Computed values

Crystal  Space group  System  Method  Result
ordered PtPdGe0.5Si1.5  Pm  Ga substitutional on Si (site 2 of 3), doped with 8.33% gallium  r²SCAN  lattice constant a 5.639 Å; lattice constant b 3.568 Å; lattice constant c 6.091 Å; mean distance from the doped site to its 8 nearest neighbours 2.669 Å; change in volume per atom 0.242 %
InGaAlN3  P21  -  GGA-PBEsol  lattice constant a 5.664 Å; lattice constant b 5.276 Å; lattice constant c 5.669 Å; density 5.733 g/cm³; mean distance to the nearest neighbour 1.945 Å; β of the conventional cell 119.9 °